First-principles data

Calculations on Ru2Rh (C2/c) (-1.2% uniaxial strain along [001]) with LDA yield a V/N of 13.0 Å³/atom.